According to rev-vdW-DF2, CHCHNH adsorbed on Co/Si-terminated CoSi2(110) has a d(C_ads–Si_surf), shortest of 1.87 Å, a d(C_ads–Co_surf), shortest of 2.05 Å, a d(N_ads–Si_surf), shortest of 1.83 Å, a d(N_ads–Co_surf), shortest of 2.06 Å, a C-H bond length of the adsorbed species of 1.09 Å and an intramolecular C–C bond length of the adsorbed species of 1.41 Å.